Si(100)-(2×1):Cl with one Cl on each dimer atom, etch step (*Si)SiCl3 → *SiCl + SiCl2(g) (SiCl2 leaving; once the site has reacted with 2 Cl2), 1.18 nm² cell; HSE06-D3(BJ)//r2SCAN+rVV10 (remark: r2SCAN+rVV10 missed its lab check on barriers; includes the strain of a crowded layer); activation barrier 0.90 eV; reverse barrier (from the adsorbed products) 0.28 eV; overall barrier (largest rise from any state to a later one, desorption included) 0.94 eV
α-cristobalite SiO2 cut along the (101) plane and hydroxylated to 4.9 Q³ Si–OH groups per nm², etch step (*O)Si(CH3)3 + H2O(g) → *OH + Si(CH3)3(OH)(g) (H2O breaking the last Si-O back bond), 1.63 nm² cell; rev-vdW-DF2//r2SCAN+rVV10 (remark: r2SCAN+rVV10 missed its lab check on barriers); activation barrier (from the adsorbed state) 1.59 eV; transition-state energy (relative to the separated reactants) 0.98 eV; reverse barrier (from the adsorbed products) 1.45 eV